Computed values

Compound	Space group	System	Method	Remark	Result
reaction Al(C2H5)3Br* + TaBr4* → Al(C2H5)2Br* + Ta(C2H5)Br4* on the Al-terminated Al3Ta(110) surface	-	-	harmonic transition-state theory on optB88-vdW//rev-vdW-DF2	the same calculation in rev-vdW-DF2 missed its lab check on barriers; the barrier may be too low, as DFT didn't follow the whole path	log10 of the forward rate coefficient in s⁻¹ per surface site at 200 °C, for unit coverages of the reactants -7.6; log10 of the forward rate coefficient in s⁻¹ per surface site at 300 °C, for unit coverages of the reactants -4.1; log10 of the forward rate coefficient in s⁻¹ per surface site at 400 °C, for unit coverages of the reactants -1.7; common logarithm of the rate constant of the back reaction in s⁻¹ per site, at 300 °C and unit coverages 1.9
4H-SiC	P63mc	As on Si's site next to interstitial H, 4H polytype, charge 0, on the Si site with 4 C at 1.88 to 1.89 Å, atom: C with 4 Si at 1.86 to 1.89 Å, 2.2 Å from the defect	PBEsol ΔSCF on r2SCAN geometries	such values missed their lab check	carbon 1s core-electron binding energy minus its value at the same site in the defect-free lattice -0.21 eV; C 1s core-level shift with respect to the site-averaged pristine bulk value -0.18 eV
non-crystalline Ga-Zn oxide of metal composition Ga:Zn = 2:1	-	Ga atom (neighbours O at 1.82, 1.84, 1.88 and 1.89 Å; nearest metal Zn at 3.06 Å; 4.66 Å from the defect) at an O vacancy (charge +1; the missing O was bonded to 2 Ga and 2 Zn; nearest metals Ga at 1.8 Å, Ga at 2.0 Å, Zn at 2.5 Å, Zn at 2.5 Å and Zn at 2.8 Å)	HSE06 on r2SCAN geometries	a learned potential made the glass; this form is never the stable one in HSE06	site-projected s spin magnetisation (PAW sphere) 0.001 electrons; atomic p spin population (PAW sphere) 0.001 electrons; local d spin magnetization in the PAW sphere 0.000 electrons
Cu	Fm-3m	B trapped at a vacancy, B next to 12 Cu	PBEsol on rescaled r2SCAN geometries	not checked against measurements	Eb of interstitial B to the vacancy (no ZPE, Eb > 0 for attraction) 1.20 eV; B–vacancy binding energy (relative to interstitial B, positive for attraction, with r2SCAN ZPE correction) 1.29 eV
gaseous Sn(NEtMe)3	-	name: tris(ethylmethylamido)tin	ωB97M-V//ωB97X-D3(BJ)	not checked against measurements	IE_v 6.67 eV; vertical electron affinity (VEA) 1.50 eV; EA_ad 2.35 eV; E(neutral) − E(anion) at the anion's equilibrium geometry 2.76 eV
reaction Mo(C6H6)2* → Mo(cyclo[CCHCHCHCHCH])(C6H6)* + H* on Mo/N-terminated β-Mo2N(001)	-	-	r2SCAN+rVV10//rev-vdW-DF2	the same calculation in rev-vdW-DF2 missed its lab check	energy barrier for the surface reaction from the adsorbed initial state 0.28 eV; ETS relative to the gas-phase reactant -1.64 eV
w-MgTe with a 180° domain wall on (11-20)	-	armchair IDB, -3% biaxial strain in the c-plane	LDA on r2SCAN+rVV10 geometries	not checked against measurements	areal energy density of the domain wall 109 mJ/m²; DW migration barrier (whole wall, one step) 107.0 mJ/m²
gaseous AuF2⁻	-	singlet, anion of: gold difluoride	ωB97X-D3(BJ)	-	harmonic vibrational wavenumber (mode 1 of 4, in increasing order) 173 cm^-1; harmonic vibrational wavenumber (mode 2 of 4, in increasing order) 174 cm^-1; harmonic vibrational wavenumber (mode 3 of 4, in increasing order) 489 cm^-1; harmonic vibrational wavenumber (mode 4 of 4, in increasing order) 524 cm^-1
amorphous InGaZnO4 of low density (5.53 g/cm³)	-	Ga atom (neighbours O at 1.80, 1.84 and 1.87 Å; H at 1.72 Å; nearest metal In at 3.15 Å; 1.72 Å from the defect) at an O vacancy holding one H (charge -1; as H on metal; the missing O was bonded to 2 In, 1 Ga and 1 Zn; nearest metals Zn at 1.9 Å, Ga at 2.0 Å, In at 2.6 Å, In at 2.8 Å and Ga at 3.2 Å)	HSE06 ΔSCF on r2SCAN geometries	not checked against measurements; a learned potential made the glass; metals trap two of the electrons, and in HSE06 such forms are almost never as stable as charge +1; without the cell's charged background, about 0.2 eV higher per unit of positive charge	XPS chemical shift ΔEb of the Ga 2p level relative to its mean in the defect-free film 0.28 eV
wurtzite aluminium nitride	P63mc, hexagonal	O_{i} defect, charge state 0, defect concentration 1×10²⁰ cm⁻³, orientational average	r2SCAN + T-matrix and Boltzmann transport	this method missed its lab check	relative lowering of the 300 K lattice thermal conductivity 44 %; extra thermal resistivity at T = 300 K 2.3 m K/kW
bcc Mo(001) / Ru-terminated CsCl-type RuAl(001) junction	-	stacking listed from the bottom, up to 2.8% strain, close-packed rows aligned	r2SCAN + Landauer transport	this method missed its lab check on sharp joins of pure metals; an idealized interface	RA 3.75 fΩ m²; R̄ (incident from bottom Mo) 83.0 %; mean electron reflection probability for incidence from the upper RuAl 83.4 %; Landauer G/A 0.2218 ×10¹⁵ S/m²
B/Ta co-substituted rutile TiO2 (1 B and 1 Ta per 8 f.u., each replacing one Ti)	-	lowest-energy configuration found, relaxed to zero stress, space group P1, parent rutile axes with a ≤ b	PBEsol	the same calculation in PBEsol on the r2SCAN+rVV10 structure missed its lab check	aa component of the electronic dielectric tensor 6.06; b-axis optical permittivity 6.27; optical-frequency dielectric constant for E ∥ c 7.20